DFT results

According to r2SCAN, H interstitial near the Ge(111) interface with GeO2 (depth 2.9 Å into Ge measured from interface 1, 1 Ge neighbours bonded at charge +1, 1 Ge at charge -1, Fermi energy at the Ge VBM, H2-molecule reference) (remark: one site in one model; its depth differs with its charge; not checked against measurements) has a formation energy, charge state +1 of 0.98 eV.
According to harmonic transition-state theory on r2SCAN+rVV10//rev-vdW-DF2, the reaction Hhfac* → hfac* + H* on Al/Cu-terminated η2-CuAl(001) (axes b < c < a) (Hhfac: hexafluoroacetylacetone (enol), hfac: hexafluoroacetylacetonate) (remark: the same calculation in rev-vdW-DF2 missed its lab check on barriers; the surface itself rearranges) has a log10(kf/s⁻¹) at 200 °C of 6.5, a log10(kf/s⁻¹) at 300 °C of 7.7, a log10(kf/s⁻¹) at 400 °C of 8.5, a log10(k_rev/s⁻¹) at 300 °C, per site at unit coverages of 4.7 and a log10 of the reactive sticking coefficient at 300 °C of 0.0.
According to r2SCAN+rVV10, the reaction Ge-Se + HCl → Ge-Cl + H-Se of one molecule with one Ge-Se bond in amorphous GeSe (at one 2.48 Å bond picked for a low product, with the attacked Ge bonded to 2 Se and 2 Ge, and the leaving Se to 2 Ge at an angle of 86° to the bond, before the molecule comes) (remark: a learned potential made the glass) has a net atomic charge on the attacked Ge (Bader) of 0.43 e and a net Bader charge on the departing Se of -0.54 e.
According to r2SCAN, V_P + F near the interface of In0.5Ga0.5As strained to the in-plane lattice of InP(001) (d_int = 2.3 Å (in InP, from interface #1)) (remark: one site in one model; includes a wider rearrangement of the stack; the same calculation in HSE06 missed its lab check) has a thermodynamic charge-state transition energy (+2/0) from the valence band top of In0.5Ga0.5As of 0.01 eV.
According to PBE0-D3(BJ)//ωB97X-D3(BJ), gaseous MoCl5(py) (name: pentachloro(pyridine)molybdenum) (remark: not checked against measurements) has a first vertical ionization energy of 8.51 eV, an AIE of 8.39 eV, a vertical electron affinity of 3.42 eV, an AEA of 3.71 eV and an anion vertical electron detachment energy (VEDE) of 3.86 eV.
According to LAK on r2SCAN geometries, an O atom (bonded to 4 Zn; 2.33 Å from the defect) at an O vacancy holding one H (charge +1; as H on metal; the missing O was bonded to 1 In and 3 Zn; nearest metals Zn at 2.1 Å, Zn at 2.2 Å, Zn at 2.4 Å, In at 2.4 Å and Zn at 3.1 Å) in amorphous In-Zn oxide (In:Zn = 1:5) (remark: such values missed their lab check; a learned potential made the glass) has a ¹⁷O quadrupolar coupling constant C_Q of -2.18 MHz.
At the r2SCAN on HSE06 geometries level, the (Li_i–N_O) defect complex in monoclinic hafnium oxide (P21/c) (charge -1, spin 1/2, on the O site with 4 Hf at a mean 2.20 Å, about C1 symmetry, nucleus: Hf with 6 O at 2.07 to 2.30 Å, 1 N at 2.16 Å and 1 Li at 2.68 Å, 3.34 Å from the atom with the most spin) (remark: hardly checked against measurements for such a metal; this charge is never the stable one; the orbital term is left out, and may be large; the isotropic part lacks core polarization) shows an A_iso(¹⁷⁷Hf) of -15.6 MHz and a dipolar ¹⁷⁷Hf hyperfine coupling constant T (A∥ = a_iso + 2T) of 4.16 MHz.
According to r2SCAN ΔSCF, an In atom (neighbours O at 2.10, 2.10, 2.15, 2.17 and 2.43 Å; H at 1.87 Å; nearest metal In at 3.12 Å; 1.87 Å from the defect) at an O vacancy holding one H (charge -1; as H on metal; the missing O was bonded to 3 In; nearest metals In at 1.9 Å, In at 2.0 Å, In at 2.4 Å, In at 3.0 Å and Ga at 3.5 Å) in amorphous phase of In-Ga-Zn-O with 3:2:1 cation stoichiometry (remark: not checked against measurements; a learned potential made the glass; metals trap two of the electrons, and in HSE06 such forms are almost never as stable as charge +1; without the cell's charged background, about 0.2 eV higher per unit of positive charge) has an In 3d core-level binding energy shift relative to the In average in the defect-free film of -0.37 eV.
According to ωB97M-V//r2SCAN+rVV10, the reaction Hf* + 4 F* + 3 Si(CH3)3(OCH3)(g) → HfF(OCH3)3(g) + 3 SiF(CH3)3(g) at the added Hf atom (originally bonded to 6 F) on (100) HfF4 with one additional HfF4 unit (periodic surface cell, 1.52 nm² in area) (remark: r2SCAN+rVV10 missed its lab check on which materials etch) has a total reaction energy per atom removed of 1.85 eV.
At the ωB97M-V/SMD//B3LYP-D4 with no outer waters level, aqueous [Cd(C2O4)(OH)(H2O)2]⁻ (distorted trigonal bipyramidal, singlet, ligand bound by 2 carboxyl O; ligand, in any protonation state: oxalate) shows a minimum WBI of the Cd–O bonds to the ligand's carboxyl donor atoms of 0.11, a highest Cd–O(carboxyl) Wiberg bond order of 0.13, a Wiberg bond order of the Cd–hydroxide bond of 0.27 and a Wiberg index of the cadmium–water bond of 0.08.
At the r2SCAN+rVV10 level, tetragonal P42/nmc Hf0.5Zr0.5O2 with N occupying 3.12% of anion sites and compensating V_O on 1.56% of O sites (εxx = εyy = +2% referred to the polar phase's (111) plane, this phase's own lowest-energy orientation, one SQS realization, Hf16Zr16O61N2) (remark: the tetragonal cell is distorted, and is tetragonal only on average) shows a mean Bader net atomic charge on hafnium of 2.72 e, a mean Bader net atomic charge on zirconium of 2.68 e, a mean Bader net atomic charge on oxygen of -1.36 e and a mean Bader net atomic charge on nitrogen of -1.77 e.
According to r2SCAN-D4/SMD//B3LYP-D4 with no outer waters, the aqueous equilibrium [TiO(OH)4]²⁻ + C2H6O2 ⇌ [TiO(C2H4O2)(OH)2]²⁻ + 2 H2O (ligand, in any protonation state: ethylene glycol) (remark: not checked against measurements, and ωB97M-V/SMD's mean absolute error on binding constants is 9.3 log units) has a log10(Keq) at T = 25 °C of 3.2.
At the RPBE//rev-vdW-DF2 level, the reaction Ru(hfac)2(CO)2* + O* → Ru(hfac)2(CO)* + CO2* on Ru(0001) (hfac: hexafluoroacetylacetonate) (remark: a lower path, on which other bonds change too, may exist) shows an activation energy Ea (reference: reactants adsorbed separately) of 1.18 eV.
At the PBEsol ΔSCF on HSE06+D3(BJ) geometries level, a Si atom (bonded to 3 O at 1.61 to 1.65 Å and 1 Si at 2.43 Å; 1.4 Å from the defect's centre; 7.1 Å into the amorphous SiO2 from the other interface) at an O vacancy (charge 0; 7.6 Å into the amorphous SiO2 from the interface) in a stack of amorphous SiO2 on single-layer MoS2 (remark: atoms' shifts narrowly missed their lab check; one small model of the interface; the frozen core made Si's shifts 12% too large in test molecules) shows an EB − ⟨EB⟩ for Si 2p (average taken inside the amorphous SiO2 without the defect) of -0.66 eV, an initial-state Si 2p CLS vs. the mean line of the defect-free a-SiO2 interior of -0.17 eV and a final-state shift ΔEFS(Si 2p) vs. the mean line inside a-SiO2 without the defect of -0.49 eV.
At the PBEsol on r2SCAN geometries level, the Sn_Os defect in osmium (Os) (P63/mmc) (remark: not checked against measurements) shows a heat of solution of Sn from bulk tin of 1.93 eV.
According to r2SCAN, amorphous Ru46W28N26 (remark: not checked against measurements; a learned potential made the glass) has a density of 13.04 g/cm³ and a rough bulk modulus of 260 GPa.